Calculated properties

## InNbO3 (R-3)
r2SCAN meta-GGA results
average QTAIM charge of In: 0.84 e
average QTAIM charge of Nb: 2.81 e
average QTAIM charge of O: -1.22 e

## Cs2NiSb2 (Cmcm)
r2SCAN+rVV10 results
average QTAIM charge of Cs: 0.70 e
average QTAIM charge of Ni: -0.22 e
average QTAIM charge of Sb: -0.59 e

## RhFeCoO4 (P4122)
r2SCAN+U results
average QTAIM charge of Co: 1.38 e
average QTAIM charge of Fe: 1.90 e
average QTAIM charge of Rh: 1.35 e
average QTAIM charge of O: -1.16 e

## Sc4RuPd3 (P4/mmm)
r2SCAN meta-GGA results
average QTAIM charge of Sc: 1.56 e
average QTAIM charge of Ru: -1.72 e
average QTAIM charge of Pd: -1.51 e

## AmSb (Fm-3m)
r2SCAN+rVV10 results
average QTAIM charge of Am: 1.30 e
average QTAIM charge of Sb: -1.30 e

## FeCuBaF7 (C2)
r2SCAN+U results
average QTAIM charge of Ba: 1.78 e
average QTAIM charge of Cu: 1.45 e
average QTAIM charge of Fe: 2.13 e
average QTAIM charge of F: -0.77 e

## CsCuBr3 (C2221)
r2SCAN+U+rVV10 results
average QTAIM charge of Cs: 0.85 e
average QTAIM charge of Cu: 0.79 e
average QTAIM charge of Br: -0.55 e

## ZnPd7Sr2P3 (I-4m2)
r2SCAN meta-GGA results
average QTAIM charge of Sr: 1.41 e
average QTAIM charge of Pd: -0.27 e
average QTAIM charge of Zn: 0.52 e
average QTAIM charge of P: -0.48 e

## Mg5AgGa2 (Pbam)
r2SCAN meta-GGA results
average QTAIM charge of Mg: 1.45 e
average QTAIM charge of Ag: -2.44 e
average QTAIM charge of Ga: -2.41 e

## CuNi5Sb2 (I4/mmm)
r2SCAN meta-GGA results
average QTAIM charge of Ni: -0.10 e
average QTAIM charge of Cu: 0.03 e
average QTAIM charge of Sb: 0.22 e

## BaPb3Te4 (Cmmm)
r2SCAN+rVV10 results
average QTAIM charge of Ba: 1.37 e
average QTAIM charge of Pb: 0.79 e
average QTAIM charge of Te: -0.94 e

## Ti3Co2P6TeO24 (R3)
r2SCAN+U results
average QTAIM charge of Co: 1.43 e
average QTAIM charge of Ti: 2.32 e
average QTAIM charge of P: 3.90 e
average QTAIM charge of Te: 2.56 e
average QTAIM charge of O: -1.49 e

## Hf2ZnAs (P21/m)
r2SCAN meta-GGA results
average QTAIM charge of Hf: 1.36 e
average QTAIM charge of Zn: -1.07 e
average QTAIM charge of As: -1.65 e

## PdNiYSi2 (I-4m2)
r2SCAN meta-GGA results
average QTAIM charge of Y: 1.75 e
average QTAIM charge of Ni: -0.41 e
average QTAIM charge of Pd: -1.09 e
average QTAIM charge of Si: -0.13 e

## AgAu4Zn2Al (R-3m)
r2SCAN meta-GGA results
average QTAIM charge of Ag: 0.17 e
average QTAIM charge of Au: -0.85 e
average QTAIM charge of Zn: 0.62 e
average QTAIM charge of Al: 1.98 e

## ZrPd4Au7 (P-1)
r2SCAN meta-GGA results
average QTAIM charge of Zr: 1.90 e
average QTAIM charge of Pd: -0.09 e
average QTAIM charge of Au: -0.22 e

## SnP4O11 (P-1)
r2SCAN meta-GGA results
average QTAIM charge of Sn: 1.64 e
average QTAIM charge of P: 3.87 e
average QTAIM charge of O: -1.56 e

## PdCo2Ta2 (P4/mbm)
r2SCAN meta-GGA results
average QTAIM charge of Ta: 1.29 e
average QTAIM charge of Co: -0.93 e
average QTAIM charge of Pd: -0.72 e

## ordered In0.2Ga0.4Al0.4 (C2/m)
r2SCAN meta-GGA results
average QTAIM charge of In: 0.34 e
average QTAIM charge of Ga: -1.12 e
average QTAIM charge of Al: 0.95 e

## AgFe4Zr5 (P4/mmm)
r2SCAN meta-GGA results
average QTAIM charge of Zr: 1.23 e
average QTAIM charge of Fe: -1.26 e
average QTAIM charge of Ag: -1.07 e

## WOCl4 (I4)
r2SCAN+rVV10 results
average QTAIM charge of W: 2.71 e
average QTAIM charge of O: -0.97 e
average QTAIM charge of Cl: -0.43 e

## ReCa2N3 (C2/c)
r2SCAN meta-GGA results
average QTAIM charge of Ca: 1.48 e
average QTAIM charge of Re: 1.62 e
average QTAIM charge of N: -1.52 e

## Zr2SiAs3 (P-4m2)
r2SCAN meta-GGA results
average QTAIM charge of Zr: 1.65 e
average QTAIM charge of Si: -0.24 e
average QTAIM charge of As: -1.02 e

## Sn3Mg6La2 (P-62m)
r2SCAN meta-GGA results
average QTAIM charge of La: 1.41 e
average QTAIM charge of Mg: 1.23 e
average QTAIM charge of Sn: -2.80 e

## C21H15BrOS (P-1)
r2SCAN+rVV10 results
average QTAIM charge of C: 0.01 e
average QTAIM charge of H: 0.06 e
average QTAIM charge of O: -1.16 e
average QTAIM charge of S: 0.09 e
average QTAIM charge of Br: -0.11 e

## BaCu2BiSb (P4/nmm)
r2SCAN+rVV10 results
average QTAIM charge of Ba: 1.26 e
average QTAIM charge of Cu: -0.12 e
average QTAIM charge of Bi: -0.31 e
average QTAIM charge of Sb: -0.72 e

## BiAg2Pd (F-43m)
r2SCAN meta-GGA results
average QTAIM charge of Pd: -0.36 e
average QTAIM charge of Ag: 0.01 e
average QTAIM charge of Bi: 0.33 e

## Rb2CsH3 (P-3m1)
r2SCAN+rVV10 results
average QTAIM charge of Cs: 0.75 e
average QTAIM charge of Rb: 0.77 e
average QTAIM charge of H: -0.77 e

## K5InBr6 (C2/m)
r2SCAN+rVV10 results
average QTAIM charge of K: 0.84 e
average QTAIM charge of In: 0.71 e
average QTAIM charge of Br: -0.82 e

## Co4MgO8 (R3m)
r2SCAN+U results
average QTAIM charge of Mg: 1.75 e
average QTAIM charge of Co: 1.60 e
average QTAIM charge of O: -1.02 e

## Gd2NF3 (Ibam)
r2SCAN meta-GGA results
average QTAIM charge of Gd: 2.11 e
average QTAIM charge of N: -1.75 e
average QTAIM charge of F: -0.82 e

## VNiMg14O16 (P4/mmm)
r2SCAN+U results
average QTAIM charge of Mg: 1.74 e
average QTAIM charge of Ni: 1.24 e
average QTAIM charge of V: 1.45 e
average QTAIM charge of O: -1.69 e